## H loss from cyclo[C(CHCH2)CHCHCHCHCH]* to the surface, giving cyclo[C(CHCH)CHCHCHCHCH]* + H*, on Ru(0001)
rev-vdW-DF2 results
r(C···H) of the scissile bond in the transition structure: 1.56 angstrom
imaginary frequency of the transition state (magnitude, rigid slab): 847 cm-1
net Bader charge on the adsorbate in the activated complex: -0.73 e
ΔE_ZPE‡ for the forward reaction: -0.14 eV